Calculated properties

| Crystal | Symmetry | System | Functional | Result |
|---|---|---|---|---|
| rhombohedral VAl₁₅Zn₈O₃₂ | R3̄m | - | r2SCANh | atomic volume 9 Å³/atom |
| rhombohedral Sn₂₃Rh₃₆Ru | R3 | - | r2SCAN meta-GGA | ΔE_f -0.3 eV per atom |
| cubic Ba₃SO₆ | Fm3̄m | face: (1 1 0) | a learned potential, on slabs that it relaxed and DFT didn't | Wulff-averaged surface energy from slabs optimized by a machine learning interatomic potential without DFT relaxation 0.48 J/m²; surface area share of the dominant form in the equilibrium morphology (slabs relaxed by ML potential, not DFT) 100 %; equilibrium crystal shape (ECS) flatness (slabs relaxed by ML potential, not DFT) 1; equilibrium morphology elongation (slabs optimised with an ML potential, not with DFT) 1; Wulff shape sphericity (MLIP-relaxed slabs, no DFT relaxation) 0.95; area fraction of {110} facets in the Wulff shape (MLIP-relaxed slabs, no DFT relaxation) 0.00 % |
| monoclinic NbPr₂NaO₆ | P2₁/c | - | r2SCAN meta-GGA | density 6.04 g/cc; formation energy ΔE_cp relative to the most competing phases -5 meV per atom |